Simulation summary

compound, space group, system, method, mean distance to the closest neighbouring atom [angstrom], film thickness measured between the outermost atomic centers [angstrom], minimum distance between any two atoms [angstrom]
BiLaO2Te(100) slab, No. 107, 8.1 Å slab, HSE06, 2.370, 6.286, 2.066
ζ-N3Ti4(11-20) slab, -, 5.9 Å slab, r2SCAN, 1.980, 4.418, 1.887
ZrS, P4/nmm, "(100) surface, 8.9 Å film", r2SCAN, 2.552, 7.561, 2.497
AsCrTe(001) slab, No. 198, 12.5 Å slab, PBEsol, 2.521, 10.99, 2.403
AlCaSiZn2(010) slab, No. 44, 12.3 Å slab, r2SCAN, 2.601, 10.51, 2.404
Ge3SeSn2Te4(11-20) slab, No. 160, 6.4 Å slab, r2SCAN, 2.688, 4.199, 2.532
Pb5S3Se2(110) slab, No. 139, 12.0 Å slab, HSE06, 2.746, 9.112, 2.680
Y2Pd2In, P4/mbm, "(100) surface, 3.8 Å film", r2SCAN, 2.752, 2.318, 2.731